DFT results

Q: What does LDA give for a sheet of MoO4W (No. 8) (1 layer)?
A: The ionisation energy is 6.7 eV.

Task: estimate the PBEsol result for the (10-10) face of palladium ditelluride (PdTe2) (No. 164) (7.0 Å film).
Answer: average distance from each atom to its closest neighbor 2.628 Å, film thickness (nucleus to nucleus) 5.427 Å and minimum nearest-neighbour distance 2.624 Å